RPBE gives the fluorite CoSi₂ Σ17 (1 5̄ 5)/(7̄ 1̄ 1) asymmetric 61.9° grain boundary doped with interstitial oxygen (site ranked 11 of 77 by stability with a machine-learned interatomic potential (1 = most stable), 0.99 solute atoms/nm²) (remark: not checked against measurements; may depend on the cell's size) a segregation energy relative to the most stable site in bulk CoSi₂ (negative if bound) of -0.46 eV.